{"formula": "MnFe2O4", "sg": "Imma", "xc": "r2SCAN+U", "bulk modulus B_0 [GPa]": 182, "experiment": "MnFe2O4 (spinel, Fd-3m): bulk modulus 185 GPa"}
{"formula": "AlOsO4", "sg": "P21/c", "xc": "r2SCAN", "bulk modulus B_0 [GPa]": 248}
{"formula": "PtHg", "sg": "P4/mmm", "case": "(101) surface", "xc": "r2SCAN", "E_vac − E_F [eV]": 4.91}
{"formula": "(111)-oriented MnP-type IrSi surface", "xc": "r2SCAN", "surface energy σ [J/m²]": 2.06}
{"formula": "FeCuAsI", "sg": "C2/m", "xc": "r2SCAN+rVV10", "mass density [g/cm³]": 6.50, "E_hull (compound itself excluded from the hull) [meV atom⁻¹]": 95, "cohesion energy [eV per atom]": 3.49, "DOS at the Fermi level [per eV per atom]": 0.26}
{"formula": "AgCuPdO2", "sg": "P2", "xc": "r2SCAN", "mass density [g/cm³]": 7.74, "E_hull (compound itself excluded from the hull) [meV atom⁻¹]": 146, "cohesion energy [eV per atom]": 3.73}
{"formula": "YNi2Au3", "sg": "F-43m", "xc": "r2SCAN", "formation energy [eV per atom]": -0.46}
{"formula": "Sn(NO3)2", "sg": "P213", "xc": "r2SCAN+rVV10", "cell volume per atom [A^3/atom]": 13.0}